Simulation summary

a-Ga-Zn-O (cation ratio Ga:Zn = 1:5), Zn atom (bonded to 4 O at 1.94 to 2.11 Å), melt-quench model no. 6, without defects by LAK on r2SCAN geometries (remark: such values missed their lab check; a learned potential made the glass) => electric quadrupole interaction constant C_Q(⁶⁷Zn) -19.1 MHz
a-Ga-Zn-O (cation ratio Ga:Zn = 1:2), Zn atom (bonded to 4 O; 3.96 Å from the defect) at an O vacancy (charge 0; the missing O was bonded to 1 Ga and 3 Zn; nearest metals Zn at 1.4 Å, Ga at 1.7 Å, Zn at 2.5 Å, Zn at 2.7 Å and Zn at 2.8 Å) by LAK on r2SCAN geometries (remark: such values missed their lab check; a learned potential made the glass) => electric quadrupole interaction constant C_Q(⁶⁷Zn) 21.9 MHz